First-principles data

MACE-MPA-0 (machine-learned potential) run on CeYIr6B4 (space group P6/mmm, #191) finished: formation energy = -0.68 eV/atom
LDA run on HfSn2S3Se3 (space group Cm, #8) (remark: doubtful: it includes the strain energy of another functional's geometry) finished: formation energy = -0.73 eV/atom
r2SCAN run on MnPS3 (space group C2/m) (remark: doubtful: it includes the strain energy of another functional's geometry) finished: formation energy = -0.69 eV/atom
rev-vdW-DF2 run on PbSi4C3Ge2 (space group R3m, #160) finished: formation energy = 0.13 eV/atom
r2SCAN run on Mn2CoPt (space group P4/mmm) finished: formation energy = -0.46 eV/atom
PBEsol run on ZrGe (space group Cmcm, #63) (remark: doubtful: it includes the strain energy of another functional's geometry) finished: formation energy = -0.60 eV/atom
PBEsol run on Zr2CN (space group R-3m, #166) finished: formation energy = -1.47 eV/atom
PBE+U run on Ba2ScMn3O8 (space group P4/mmm, #123) finished: formation energy = -2.64 eV/atom
r2SCAN run on SnGeSi4 (space group Imm2, #44) (remark: doubtful: it includes the strain energy of another functional's geometry) finished: formation energy = 0.10 eV/atom
SevenNet-0 (machine-learned potential) run on Au2GaBC2 (space group P-6m2, #187) finished: formation energy = 1.09 eV/atom
LDA run on ordered W0.5Mo0.5O3 (space group P4mm, #99) (remark: doubtful: it includes the strain energy of another functional's geometry) finished: formation energy = -2.36 eV/atom
PBE+U run on CsRb2Ni2F9 (space group P63/mmc) finished: formation energy = -2.46 eV/atom